Hf₃ZrS₂Se₆ (#156) by HSE06+D3(BJ) → calculated energy band gap 1.10 eV
Nb₄Al (#69) by revTPSS → DOS within ~0.2 eV of EF 0.973 states/eV per atom
W₄S₂Te₃Se₃ (#6) by rVV10 → bulk modulus B0 49 GPa
CdInBr₃ (#62) by LDA → calculated minimum direct energy gap 1.816 eV
CS2 (Pnma) by DD-r²SCANH → calculated minimum direct energy gap 5.980 eV
Pb₂SnHf₃O₉ (#65) by LDA → heat of formation -2.92 eV atom⁻¹
MgCdZn₄Se₆ (#156) by MS-PBEl → electron band mass 0.12 m0
Sr₂AgMg (#11) by HSE06 → DOS within ~0.2 eV of EF 0.692 states/eV per atom
CoNiZnO4 (Imma), on the lattice of CoPdZnO4 by PBEsol → DOS within ~0.4 eV of EF 0.476 states/eV per atom, spin polarisation near the Fermi level 44.97 %, highest spin magnetic moment among all atomic sites 0.832 Bohr magnetons
HfTe (P63/mmc) by PBEsol → heat of formation -0.67 eV atom⁻¹
Mn3Co2PtNi2 (Fmm2), -1.2% biaxial strain in the (001) plane by HSEsol → calculated energy band gap 0.00 eV
Zr₂I₄BrCl (#6) by vdW-DF-C09 (remark: doubtful: the gap is so narrow that the bands may be crossed or inverted) → calculated energy band gap 0.03 eV
SrCa₂Sn₄ (#71) by MACE-MPA-0 (machine-learned potential) → average volume per atom 31.7 Å³ per atom
SnSi7 (P-4m2) by r²SCAN → shear modulus (VRH average) 60.30 GPa, Hill-averaged Young's modulus 147.1 GPa, elastic tensor component C11 176.3 GPa, elastic tensor component C12 29.58 GPa, elastic tensor component C13 56.44 GPa
Sn₂SeS₃ (#26) by r²SCAN → heat of formation -0.19 eV atom⁻¹
MoCo3Si4 (R3) by MACE-MPA-0 (machine-learned potential) → heat of formation -0.48 eV atom⁻¹
Cr₂MoSe₄Te₂ (#156), pressurized to 3 GPa by rVV10 (remark: not the ground state; doubtful) → average volume per atom 21.1 Å³ per atom
YNi₂Ga (#194), (0001) biaxial strain, ε = -3% by PBEsol+DMFT → long-time d-shell moment in the paramagnet (maximum over sites) 0.038 Bohr magnetons, maximum short-time (τ = 0) d-shell moment 0.985 Bohr magnetons, mass enhancement factor 1.144
Y6Ir3CoNi2Zn3 (Imm2), -0.75% uniaxial strain along [001] by r²SCAN → calculated energy band gap 0.00 eV
KMg4As3 (P4/mmm) by HSE06 → calculated energy band gap 1.62 eV
RuCu₅Al (#160) by PBEsol → heat of formation 0.07 eV atom⁻¹
NaAu3ZrTe4 (P-42m) by PBEsol → theoretical density 7.559 g/cm3, ⟨dNN⟩ 2.769 Å
CoPtPd6Si8 (Pm) by LDA → DOS within ~0.4 eV of EF 0.266 states/eV per atom
CO₁₄ (#166) by HSE06+D3 (remark: doubtful: two programs disagree under rVV10) → calculated minimum direct energy gap 6.644 eV